Calculated properties

formula	space group	case	functional	longest distance from W to its first shell of neighbours [Å]	strain normal to the (100) plane [%]
TiWMo2Se6Te2	Cm	+1% biaxial strain in the (100) plane	PBE+D3(BJ)	2.735	-0.456